| Compound | Method | Remark | Result |
|---|---|---|---|
| Hf0.47Al0.31Si0.22O1.845 glass | r2SCAN with HSE06's shift | a learned potential made the glass | theoretical Tauc optical gap 5.82 eV; optical constant n at 633 nm 1.857 |
| Al0.55Si0.31Mg0.14O1.585 glass | r2SCAN+rVV10 | a learned potential made the glass | ρ 2.788 g cm⁻³; Young's modulus of elasticity 107 GPa; mean cation coordination number 4.34; average bond length d_avg 1.787 Å; energy of formation -3.09 eV per atom |
| Ta0.54Ba0.25Zr0.21O2.02 glass | r2SCAN+rVV10 | a learned potential made the glass | ρ 6.721 g cm⁻³; Young's modulus of elasticity 75.6 GPa; mean cation coordination number 6.43; average bond length d_avg 2.276 Å; energy of formation -3.27 eV per atom |
| Hf0.79Te0.21O2 glass | r2SCAN with HSE06's shift | a learned potential made the glass | theoretical Tauc optical gap 4.31 eV; optical constant n at 633 nm 2.096 |
| amorphous Sb26Ge12S37Se25 | r2SCAN+rVV10 | a learned potential made the glass | ρ 4.144 g cm⁻³; Young's modulus of elasticity 17.4 GPa; mean coordination 2.54; average bond length d_avg 2.454 Å; energy of formation -0.229 eV per atom |
| In0.61Ga0.17Zn0.14Ge0.08O1.47 glass | r2SCAN+rVV10 | a learned potential made the glass | ρ 6.269 g cm⁻³; Young's modulus of elasticity 102 GPa; mean cation coordination number 5.15; average bond length d_avg 2.070 Å; energy of formation -1.79 eV per atom |
| Sn0.46Ga0.35Zn0.19O1.635 glass | r2SCAN with HSE06's shift | a learned potential made the glass | optical constant n at 633 nm 2.016 |
| Sn0.48Al0.23Si0.2Zn0.09O1.795 glass | r2SCAN with HSE06's shift | a learned potential made the glass | optical constant n at 633 nm 1.863 |